Simulation summary

r2SCAN+rVV10 predicts that amorphous Sn67Si25W8 oxide (remark: a learned potential made the glass) has a Cahill-Pohl lower limit to the thermal conductivity at 300 K of 0.90 W/(m·K), a high-T Cahill-Watson-Pohl minimum thermal conductivity of 0.99 W/(m·K), a longitudinal elastic wave speed of 4.77 km/s and a shear wave velocity of 2.61 km/s.
r2SCAN+rVV10 predicts that amorphous Ge49Sb19Te32 (remark: a learned potential made the glass; its conductivities tend to be high) has a Cahill-Pohl lower limit to the thermal conductivity at 300 K of 0.35 W/(m·K), a high-T Cahill-Watson-Pohl minimum thermal conductivity of 0.36 W/(m·K), a longitudinal elastic wave speed of 2.93 km/s and a shear wave velocity of 1.64 km/s.
r2SCAN+rVV10 predicts that glassy Sb32Te68 (remark: a learned potential made the glass; its conductivities tend to be high) has a Cahill-Pohl lower limit to the thermal conductivity at 300 K of 0.23 W/(m·K), a high-T Cahill-Watson-Pohl minimum thermal conductivity of 0.23 W/(m·K), a longitudinal elastic wave speed of 2.21 km/s and a shear wave velocity of 1.16 km/s.
r2SCAN+rVV10 gives glassy 70TeO2–20WO3–10La2O3 (mol%) (remark: a learned potential made the glass) a Cahill-Pohl lower limit to the thermal conductivity at 300 K of 0.58 W/(m·K), a high-T Cahill-Watson-Pohl minimum thermal conductivity of 0.61 W/(m·K), a longitudinal elastic wave speed of 3.27 km/s and a shear wave velocity of 1.78 km/s.
r2SCAN+rVV10 predicts that glassy 49SnO2-40.6ZnO-4.2In2O3-6.2GeO2 (mol%) (remark: a learned potential made the glass) has a Cahill-Pohl lower limit to the thermal conductivity at 300 K of 0.94 W/(m·K), a high-T Cahill-Watson-Pohl minimum thermal conductivity of 1.0 W/(m·K), a longitudinal elastic wave speed of 5.03 km/s and a shear wave velocity of 2.56 km/s.
r2SCAN+rVV10 predicts that amorphous Si67Ba33 oxide (remark: a learned potential made the glass) has a Cahill-Pohl lower limit to the thermal conductivity at 300 K of 0.79 W/(m·K), a high-T Cahill-Watson-Pohl minimum thermal conductivity of 0.86 W/(m·K), a longitudinal elastic wave speed of 4.50 km/s and a shear wave velocity of 2.49 km/s.
r2SCAN+rVV10 gives glassy Ge31Te50Se19 (remark: a learned potential made the glass; its conductivities tend to be high) a Cahill-Pohl lower limit to the thermal conductivity at 300 K of 0.25 W/(m·K), a high-T Cahill-Watson-Pohl minimum thermal conductivity of 0.25 W/(m·K), a longitudinal elastic wave speed of 2.22 km/s and a shear wave velocity of 1.22 km/s.
r2SCAN+rVV10 predicts that glassy P13Se87 (remark: a learned potential made the glass; its conductivities tend to be high) has a Cahill-Pohl lower limit to the thermal conductivity at 300 K of 0.24 W/(m·K), a high-T Cahill-Watson-Pohl minimum thermal conductivity of 0.25 W/(m·K), a longitudinal elastic wave speed of 2.08 km/s and a shear wave velocity of 1.10 km/s.
r2SCAN+rVV10 gives amorphous Al52P27B21 oxide (remark: a learned potential made the glass) a Cahill-Pohl lower limit to the thermal conductivity at 300 K of 1.1 W/(m·K), a high-T Cahill-Watson-Pohl minimum thermal conductivity of 1.3 W/(m·K), a longitudinal elastic wave speed of 6.08 km/s and a shear wave velocity of 3.44 km/s.
r2SCAN+rVV10 predicts that glassy 44ZrO2-37GeO2-19HfO2 (mol%) (remark: a learned potential made the glass) has a Cahill-Pohl lower limit to the thermal conductivity at 300 K of 0.93 W/(m·K), a high-T Cahill-Watson-Pohl minimum thermal conductivity of 1.0 W/(m·K), a longitudinal elastic wave speed of 5.07 km/s and a shear wave velocity of 2.61 km/s.
r2SCAN+rVV10 gives glassy 63.4HfO2-27.3SiO2-9.3Nb2O5 (mol%) (remark: a learned potential made the glass) a Cahill-Pohl lower limit to the thermal conductivity at 300 K of 0.86 W/(m·K), a high-T Cahill-Watson-Pohl minimum thermal conductivity of 0.94 W/(m·K), a longitudinal elastic wave speed of 4.47 km/s and a shear wave velocity of 2.46 km/s.
r2SCAN+rVV10 gives glassy As40Se10S50 (remark: a learned potential made the glass; its conductivities tend to be high) a Cahill-Pohl lower limit to the thermal conductivity at 300 K of 0.31 W/(m·K), a high-T Cahill-Watson-Pohl minimum thermal conductivity of 0.32 W/(m·K), a longitudinal elastic wave speed of 2.49 km/s and a shear wave velocity of 1.33 km/s.